DFT results

At the MACE-MPA-0 (machine-learned potential) level, neutral C_i in monoclinic Pt7Ru5 (Cm) (36-atom cell, Pt-rich) shows a formation energy of 1.24 eV. According to PBEsol, neutral Te_Se (site 2 of 2) in monoclinic TlKTeSe4 (Cm) (28-atom cell, from the pure elements) has a formation energy of 0.22 eV. According to optPBE-vdW, neutral V_In (site 4 of 5) in orthorhombic GaIn5As4Sb2 (Pmm2) (24-atom cell, from the pure elements) (remark: doubtful: it includes the strain energy of another functional's geometry) has a formation energy of 1.63 eV. According to PBEsol, neutral V_Ni in tetragonal Al3NiRh2 (P4/mmm) (24-atom cell, from the pure elements) has a formation energy of 1.20 eV. According to PBEsol, a neutral Cr-on-Sc antisite in ScZnCrO4 (Imma) (28-atom cell, from the pure elements) has a formation energy of 3.84 eV. According to r²SCAN+D3(BJ), a neutral Cu-on-Te antisite in YCu2Bi2Te2O4 (I4/mmm) (33-atom cell, from the pure elements) has a formation energy of 2.59 eV. At the PBEsol level, neutral Sn_i in tetragonal Sn4InPd3Sr2 (P-4m2) (30-atom cell, from the pure elements) (remark: doubtful) shows a formation energy of 0.93 eV. According to rev-vdW-DF2, a neutral Sn interstitial in 2H-SnS2 (P-3m1) (27-atom cell, S-rich) has a formation energy of 2.68 eV. According to r2SCAN, neutral V_Ru in tetragonal CuRu2Nb (P4/mmm) (32-atom cell, from the pure elements) has a formation energy of 1.52 eV. At the MS-PBEl level, neutral Ag_i in tetragonal Ag4LaMg5 (P4/mmm) (40-atom cell, from the pure elements) (remark: doubtful: it includes the strain energy of another functional's geometry) shows a formation energy of 0.69 eV. At the r²SCAN+SOC level, neutral Ba_Ga (site 2 of 5) in tetragonal Ga7InBa2 (P-4m2) (30-atom cell, from the pure elements) (remark: doubtful: it includes the strain energy of another functional's geometry) shows a formation energy of 1.61 eV. According to r2SCAN, neutral In_i in monoclinic In4Ba3Ge2 (C2/m) (27-atom cell, from the pure elements) (remark: doubtful: it includes the strain energy of another functional's geometry) has a formation energy of 1.57 eV.